{"compound": "C₁₃H₁₃NO₂", "space_group": "P2₁", "method": "r2SCAN+rVV10 shifted to the HSE06 gap", "refractive index at 589 nm (at 44° from a)": 1.72, "refractive index at 589 nm (along b)": 1.79, "refractive index at 589 nm (at 40° from c)": 1.94}
{"compound": "Sr₂Pd₄GeP₃", "space_group": "P-4m2", "method": "r2SCAN", "unscreened plasma energy of free electrons [eV]": 4.33, "least unscreened plasma energy over polarisations [eV]": 3.49, "lowest plasmon [eV]": 15.11, "plasmonic quality −ε1/ε2 at 633 nm": 0.81, "sunlight absorbed by an opaque piece [%]": 39, "daylight through a 10 nm film [%]": 46}
{"compound": "Sr₂SnGeN", "space_group": "P2₁/m", "method": "r2SCAN+rVV10", "formation energy [eV per atom]": -0.75}
{"compound": "Ba₄RhSe", "space_group": "C2/m", "method": "r2SCAN+rVV10", "remark": "metallic, and in good metals electrons carry most of the heat", "bulk over shear modulus": 2.12, "longitudinal sound speed [km/s]": 2.19, "transverse sound speed [km/s]": 1.18, "mean sound speed [km/s]": 1.32, "Debye temperature [K]": 110, "minimum lattice thermal conductivity [W/(m K)]": 0.20}
{"compound": "C₂H₂N₈O₃Pb", "space_group": "C2/c", "method": "r2SCAN+rVV10", "energy above hull [meV/atom]": 492, "cohesive energy [eV/atom]": 4.46, "density [g/cm³]": 3.91, "formation energy with spin-orbit coupling [eV/atom]": -0.053}
{"compound": "ScAl₃C₃", "space_group": "P6₃/mmc", "method": "r2SCAN shifted to the HSE06 gap", "refractive index at 589 nm (across c)": 3.36, "refractive index at 589 nm (along c)": 3.51}
{"compound": "Cu2AmO2(PO4)2", "space_group": "C2/m", "method": "r2SCAN", "mean electron effective mass [electron masses]": 19.00}
{"compound": "EuRuB₄", "space_group": "Pbam", "method": "r2SCAN", "nearest neighbours (B–B) [Å]": 1.72, "nearest neighbours (Ru–B) [Å]": 2.28, "nearest neighbours (Eu–B) [Å]": 2.67}